Computed values

PET-OMat-S (machine-learned potential) run on FeCo₄Al₃ intermetallic (P4/mmm, no. 123) finished: elastic constant C44 = 135.8 GPa, Poisson's ratio (Hill average) = 0.259, longitudinal speed of sound in a polycrystal = 6.753 km/s, transverse speed of sound in a polycrystal = 3.853 km/s, elastic Debye temperature = 562.8 K
r2SCAN meta-GGA run on InO (I4/mmm) finished: elastic constant C44 = 23.60 GPa, Poisson's ratio (Hill average) = 0.373
MACE-MPA-0+D3(BJ) (machine-learned potential) run on RbK2OsO4 (I-4m2) finished: elastic constant C44 = 15.08 GPa, Poisson's ratio (Hill average) = 0.302, longitudinal speed of sound in a polycrystal = 3.812 km/s, transverse speed of sound in a polycrystal = 2.031 km/s, elastic Debye temperature = 257.2 K
PET-OMat-S+D3(BJ) (machine-learned potential) run on tantalum vanadium oxide TaV₃O₁₀ (P4̄m2, no. 115) finished: elastic constant C44 = 24.35 GPa, Poisson's ratio (Hill average) = 0.257